DFT results

Crystal	Symmetry	System	Theory	Remark	Binding energy (positive for attraction) [eV]
Ru	P6₃/mmc	Mo-N pair (Mo on Ru's site and interstitial N), 96-site cell, d_pair = 2.02 Å, 4 host neighbors in common, CN(N–Ru) = 5	RPBE on rescaled r2SCAN geometries	not checked against measurements	0.391
Ni-Al compound NiAl	Pm3̄m	Cl-O pair (Cl on Ni's site and O off-centre on a vacant Ni site), isostructural with CsCl, 108 sites per supercell, pair at 2.65 Å with a nominal site separation of 2.86 Å, coordination shells sharing 2 host atoms, 4 aluminum and 1 nickel atoms around the oxygen	RPBE on rescaled r2SCAN geometries	not checked against measurements; may include binding to the vacancy beside O; the interaction reaches far, so further shells and periodic images may matter	0.523